DFT results

- bixbyite In2O3, F_{O}-Ga_{In} complex: PBE0 complex binding energy (energy released on pairing) for (F_{O}–Ga_{In})^{+1} formed from F_{O}^{+1} + Ga_{In}^{0} 0.18 eV
- alpha-Al2O3, C_{Al}-Vac_{Al} complex: HSE06 (remark: v_Al(+3) can rearrange into a lower defect; the host may rearrange around v_Al(+3); v_Al can rearrange into a lower defect) complex binding energy (energy released on pairing) for p-type limit, EF = Ev -0.13 eV